Simulation summary

Crystal  Space group  Method  net magnetic moment μ [Bohr magnetons per atom]
HfO48Sn7Ti16  C2/m  r²SCANh  0.00
spinel Al2HgSe4  -  DFT-r2SCAN  0.00